DFT (PBEsol) run on Sr2Sn, (001)-oriented film, ~10 Å thick finished: lattice parameter along the a axis = 5.353 Å, cell parameter along the b axis = 8.197 Å, average nearest-neighbor distance = 3.298 Å, thickness t measured between outermost atomic centres = 8.288 Å
r2SCAN+D3(BJ) run on rhombohedral Ga2SeS (R-3m), Cl_S defect, substituted fraction x = 1/8 finished: lattice parameter along the a axis = 3.688 Å, c-axis lattice parameter = 47.40 Å, mean dopant–neighbour distance over the 3 closest atoms = 2.660 Å, volume change per atom = 0.759 %
r2SCAN meta-GGA run on tetragonal In2SnS (I-42d) finished: lattice parameter along the a axis = 6.233 Å, c-axis lattice parameter = 12.79 Å, crystallographic density Dx = 5.085 g/cm^3, average nearest-neighbor distance = 2.694 Å, shortest interatomic distance d_min = 2.665 Å
r2SCAN meta-GGA run on Al3AsSb2 (Cm) finished: lattice parameter along the a axis = 14.74 Å, cell parameter along the b axis = 8.502 Å, c-axis lattice parameter = 12.76 Å
r2SCAN+rVV10 run on monoclinic SrBi2O4 (C2/m), Lu_Bi defect (site 1 of 2), substituted fraction x = 1/8 finished: lattice parameter along the a axis = 19.01 Å, cell parameter along the b axis = 4.315 Å, c-axis lattice parameter = 6.164 Å, mean dopant–neighbour distance over the 4 closest atoms = 2.122 Å, volume change per atom = 1.227 %
r2SCAN meta-GGA run on FeCo2Ni2 (I4mm) finished: lattice parameter along the a axis = 2.475 Å, c-axis lattice parameter = 17.71 Å
DFT (PBEsol) run on rhombohedral LaRuCo2 (R3m), Ca_La defect, substituted fraction x = 1/8 finished: lattice parameter along the a axis = 4.116 Å, c-axis lattice parameter = 14.85 Å, mean dopant–neighbour distance over the 2 closest atoms = 2.811 Å, volume change per atom = -0.379 %
r2SCAN meta-GGA run on CaV2O6 (C2/m), Ir substituting for V, 1 in 6 finished: lattice parameter along the a axis = 10.16 Å, cell parameter along the b axis = 3.719 Å, c-axis lattice parameter = 7.068 Å, mean dopant–neighbour distance over the 5 closest atoms = 1.894 Å, volume change per atom = 1.662 %
DFT (PBEsol) run on rhombohedral KSmS2 (R-3m) finished: lattice parameter along the a axis = 4.108 Å, c-axis lattice parameter = 21.57 Å, crystallographic density Dx = 4.008 g/cm^3, average nearest-neighbor distance = 2.887 Å, shortest interatomic distance d_min = 2.785 Å; vs experiment: a = 4.107, c = 21.76 Å (α-NaFeO2 type, X-ray diffraction)
DFT (PBEsol) run on rhombohedral PtPd2Ni4 (R3m), Cu_Ni defect (next to 6 Ni, 3 Pd and 3 Pt), dopant: Cu, 25% finished: lattice parameter along the a axis = 2.649 Å, c-axis lattice parameter = 43.67 Å, mean dopant–neighbour distance over the 12 closest atoms = 2.641 Å, volume change per atom = 0.926 %
r2SCAN meta-GGA run on Ca3LaZn8 (P3) finished: lattice parameter along the a axis = 5.605 Å, c-axis lattice parameter = 8.768 Å
r2SCAN meta-GGA run on trigonal Sr3Ti2SnO9 (P-3m1), Fe_Ti defect, substituted fraction x = 1/4 finished: lattice parameter along the a axis = 5.579 Å, c-axis lattice parameter = 6.850 Å, mean dopant–neighbour distance over the 6 closest atoms = 1.930 Å, volume change per atom = -0.782 %
r2SCAN meta-GGA run on spinel nickel germanate, P_Ge defect, substituted fraction x = 1/8 finished: lattice parameter along the a axis = 8.211 Å, mean dopant–neighbour distance over the 4 closest atoms = 1.560 Å, volume change per atom = -0.390 %
r2SCAN+rVV10 run on rhombohedral Sn2Te3 (R-3m) finished: lattice parameter along the a axis = 4.225 Å, c-axis lattice parameter = 30.80 Å
r2SCAN+D3(BJ) run on monoclinic PtSTe (Pm), Bi_Te defect (site 1 of 4), substituted fraction x = 1/8 finished: lattice parameter along the a axis = 6.592 Å, cell parameter along the b axis = 3.790 Å, c-axis lattice parameter = 10.50 Å, mean dopant–neighbour distance over the 3 closest atoms = 2.734 Å, volume change per atom = 0.047 %
r2SCAN meta-GGA run on cubic NaBa4B3N6 (Im-3m), Y_Ba defect, substituted fraction x = 1/16 finished: lattice parameter along the a axis = 7.861 Å, mean dopant–neighbour distance over the 6 closest atoms = 2.479 Å, volume change per atom = -1.978 %